| Formula | Symmetry | Case | Functional | Result |
|---|---|---|---|---|
| tetragonal MgHfPt14 | P4/mmm, #123 | neutral vacancy on the Pt sublattice (V_Pt) (site 5 of 5), supercell size: 32 atoms | DFT-r2SCAN | mean outward relaxation of the nearest neighbours around the defect -0.053 angstrom; maximum host-atom displacement Δr_max 0.103 angstrom |
| orthorhombic InPd4Sb3 (0 1 0) | Imm2, #44 | film thickness 11.2 Å | DFT-HSE06 | mean density of states in a window of roughly ±0.2 eV centred on EF 0.476 states/eV per atom |
| trigonal PdAg5Sn2 | P3m1, #156 | - | DFT-PBEsol | mean density of states in a window of roughly ±0.4 eV centred on EF 0.338 states/eV per atom |
| orthorhombic Mo4AgCuAl10 | Pmmm, #47 | neutral Cu on the Mo site (Cu_Mo) (site 2 of 3), supercell size: 32 atoms | DFT-r2SCAN | mean density of states in a window of roughly ±0.4 eV centred on EF 0.264 states/eV per atom |